Computed values

Compound & Space group & Case & Method & Result \\
\hline
cadmium aluminate & P$\bar{4}$2m & - & DFT-PBEsol & c$_{33}$ 171.2 GPa; c$_{44}$ 33.69 GPa; Poisson's ratio from the Hill-averaged bulk and shear moduli 0.346 \\
strontium indate & R$\bar{3}$m & - & r²SCAN+D3(BJ) & c$_{33}$ 216.9 GPa; c$_{44}$ 37.80 GPa; Poisson's ratio from the Hill-averaged bulk and shear moduli 0.364 \\
Ir$_{4}$Zn$_{3}$Sn & I4/mmm & - & DFT (LDA) & c$_{33}$ 353.1 GPa; c$_{44}$ 121.6 GPa; Poisson's ratio from the Hill-averaged bulk and shear moduli 0.325; aggregate compressional wave velocity V$_{P}$ 4.843 km s⁻¹; isotropic aggregate V$_{S}$ 2.467 km s⁻¹; Debye temperature (elastic) 342.4 K \\
CdHfO3 & R-3 & - & DFT-PBEsol & c$_{33}$ 181.6 GPa; c$_{44}$ 34.23 GPa; Poisson's ratio from the Hill-averaged bulk and shear moduli 0.360; aggregate compressional wave velocity V$_{P}$ 5.022 km s⁻¹; isotropic aggregate V$_{S}$ 2.351 km s⁻¹; Debye temperature (elastic) 335.2 K \\
Sc4BiSe3 & I4/mmm & - & DFT-HSE06 & c$_{33}$ 195.1 GPa; c$_{44}$ 26.58 GPa; Poisson's ratio from the Hill-averaged bulk and shear moduli 0.280; aggregate compressional wave velocity V$_{P}$ 4.815 km s⁻¹; isotropic aggregate V$_{S}$ 2.662 km s⁻¹; Debye temperature (elastic) 315.4 K \\
YSi3 & I4/mmm & - & DFT-PBEsol & c$_{33}$ 181.4 GPa; c$_{44}$ 63.75 GPa; Poisson's ratio from the Hill-averaged bulk and shear moduli 0.258; aggregate compressional wave velocity V$_{P}$ 6.424 km s⁻¹; isotropic aggregate V$_{S}$ 3.666 km s⁻¹; Debye temperature (elastic) 470.5 K \\
Ta$_{2}$RuGe$_{2}$ & P4/mbm & - & DFT-PBEsol & c$_{33}$ 303.3 GPa; c$_{44}$ 105.5 GPa; Poisson's ratio from the Hill-averaged bulk and shear moduli 0.279; aggregate compressional wave velocity V$_{P}$ 5.280 km s⁻¹; isotropic aggregate V$_{S}$ 2.925 km s⁻¹; Debye temperature (elastic) 387.4 K \\
Lu$_{3}$TiSn$_{2}$N$_{2}$ & P3m1 & - & DFT-PBEsol & c$_{33}$ 229.9 GPa; c$_{44}$ 78.70 GPa; Poisson's ratio from the Hill-averaged bulk and shear moduli 0.238; aggregate compressional wave velocity V$_{P}$ 4.685 km s⁻¹; isotropic aggregate V$_{S}$ 2.746 km s⁻¹; Debye temperature (elastic) 350.5 K \\
CsBiS$_{2}$ & R3m & with the lattice vectors of RbBiS$_{2}$ & DFT-r2SCAN & c$_{33}$ 93.22 GPa; c$_{44}$ 30.64 GPa; Poisson's ratio from the Hill-averaged bulk and shear moduli 0.304; aggregate compressional wave velocity V$_{P}$ 3.841 km s⁻¹; isotropic aggregate V$_{S}$ 2.038 km s⁻¹; Debye temperature (elastic) 220.7 K \\
CdScPS & R3m & - & DFT-HSE06 & c$_{33}$ 99.36 GPa; c$_{44}$ 12.22 GPa; Poisson's ratio from the Hill-averaged bulk and shear moduli 0.390; aggregate compressional wave velocity V$_{P}$ 4.810 km s⁻¹; isotropic aggregate V$_{S}$ 2.042 km s⁻¹; Debye temperature (elastic) 232.8 K \\
BaAgAl$_{3}$ & I4mm & - & DFT-HSE06 & c$_{33}$ 84.09 GPa; c$_{44}$ 41.54 GPa; Poisson's ratio from the Hill-averaged bulk and shear moduli 0.244; aggregate compressional wave velocity V$_{P}$ 4.677 km s⁻¹; isotropic aggregate V$_{S}$ 2.723 km s⁻¹; Debye temperature (elastic) 313.9 K \\
LiGaGeO$_{4}$ & I$\bar{4}$ & - & DFT-PBEsol & c$_{33}$ 108.0 GPa; c$_{44}$ 51.90 GPa; Poisson's ratio from the Hill-averaged bulk and shear moduli 0.274; aggregate compressional wave velocity V$_{P}$ 4.980 km s⁻¹; isotropic aggregate V$_{S}$ 2.778 km s⁻¹; Debye temperature (elastic) 397.3 K \\